Computed values

We ran PBEsol on r2SCAN+rVV10 geometries on perovskite BaTiO3 with 1 La for Ba and 1 Al for Ti in 8 formula units (one quasi-random cell, stress-free, space group R3m, pseudocubic axes a ≤ b ≤ c) (remark: not checked against measurements) and found that its mean Born dynamical charge of oxygen in the a direction is -3.04 e, its ⟨Z*bb⟩ of O is -3.04 e and its average Born effective charge of O along the c axis is -3.04 e.
We ran PBEsol on r2SCAN+rVV10 geometries on a (001) superlattice of rock-salt MgO and BeO (2 and 1 cation planes in turn, stress-free, space group Cm, pseudocubic axes a ≤ b) (remark: not checked against measurements; the rock-salt cell is probably only metastable; functionals give different forms of the rock-salt cell) and found that its mean Born dynamical charge of oxygen in the a direction is -1.93 e, its ⟨Z*bb⟩ of O is -1.93 e and its average Born effective charge of O along the c axis is -1.90 e.
We ran PBEsol on r2SCAN+rVV10 geometries on perovskite SrTiO3 with 1 Bi and 1 Na both substituting for Sr per 8 formula units (minimum-energy configuration among those sampled, fully optimized, P1 symmetry, a ≤ b ≤ c in pseudocubic notation) (remark: not checked against measurements; functionals give different space groups) and found that its mean Born dynamical charge of oxygen in the a direction is -3.22 e, its ⟨Z*bb⟩ of O is -3.16 e and its average Born effective charge of O along the c axis is -2.97 e.
We ran PBEsol on r2SCAN+rVV10 geometries on perovskite BaTiO3 with 2 substitutional N_O and 1 V_O in 8 formula units (minimum-energy configuration among those sampled, fully optimized, P1 symmetry, a ≤ b ≤ c in pseudocubic notation) (remark: not checked against measurements) and found that its mean Born dynamical charge of oxygen in the a direction is -3.28 e, its ⟨Z*bb⟩ of O is -2.95 e, its average Born effective charge of O along the c axis is -2.77 e, its mean Born dynamical charge of nitrogen in the a direction is -2.08 e, its ⟨Z*bb⟩ of N is -3.77 e and its average Born effective charge of N along the c axis is -4.00 e.
When TiO2 (anatase, 12 f.u.) with Ti partially replaced by 4 Zn and 8 Sb (stress-free Cm phase, most stable arrangement tested, ideal anatase frame with a ≤ b) is calculated with PBEsol on r2SCAN+rVV10 geometries (remark: not checked against measurements), the mean Born dynamical charge of oxygen in the a direction is -2.05 e, the ⟨Z*bb⟩ of O is -1.98 e and the average Born effective charge of O along the c axis is -1.95 e.
We ran PBEsol on r2SCAN+rVV10 geometries on perovskite BaTiO3 with 4 Bi for Ba and 4 Sc for Ti in 8 formula units (one quasi-random cell, stress-free, space group Cc, pseudocubic axes a ≤ b ≤ c) (remark: not checked against measurements) and found that its mean Born dynamical charge of oxygen in the a direction is -2.88 e, its ⟨Z*bb⟩ of O is -2.88 e and its average Born effective charge of O along the c axis is -2.57 e.
We ran PBEsol on r2SCAN+rVV10 geometries on Be-alloyed rock-salt SrO containing 2 Be in place of Sr per 16 formula units (one special quasirandom structure relaxed to zero stress, space group P-1, pseudocubic a ≤ b ≤ c) (remark: not checked against measurements) and found that its mean Born dynamical charge of oxygen in the a direction is -2.31 e, its ⟨Z*bb⟩ of O is -2.31 e and its average Born effective charge of O along the c axis is -2.31 e.